Simulation summary

With DFT-PBEsol, we obtain for Cd2SnSeS3 [#1] a harmonic mean of the directional hole effective masses of 0.310 m₀ and an energy relative to the composition-weighted average of Cd2SnSe4 and Cd2SnS4 in their I-4 forms of 1.235 meV per atom.
With DFT-PBEsol, we obtain for neutral V_Te (next to 1 Hg, 1 Pb and 2 Zn) in PbHgZn2Te4 [#25] (32-atom cell, chemical potentials of the pure elements) a formation enthalpy of 1.05 eV.
Calculations on neutral V_Pd (8-fold site) in Ca2ScPd3As4 [#115] (periodic cell with 40 atoms) with optB88-vdW yield a near-Fermi-level density of states (DOS, window half-width ≈ 0.4 eV) of 0.408 states/eV per atom.
Calculations on neutral V_B in SrB2NbO6 [#148] (30-atom cell, chemical potentials of the pure elements) with SevenNet-0 (machine-learned potential) yield a formation enthalpy of 0.43 eV.